Calculated properties

With PET-OMat-S (machine-learned potential), we obtain for MnPd in No. 166 (remark: not the ground state) a ΔEf of -0.1 eV atom⁻¹.